| compound | space group | theory | remark | result |
|---|---|---|---|---|
| Ca3 S4 Sr1 | Cmmm | PBEsol | - | transverse speed of sound in a polycrystal 3.647 km/s; elastic Debye temperature 420.3 K |
| ZrTi3Au4Al4 | C2/m | r2SCAN | doubtful: the cell and its end members may not have kept one structure | energy of mixing from TiAuAl and ZrAuAl in the P63/mmc structure 8.823 meV/atom |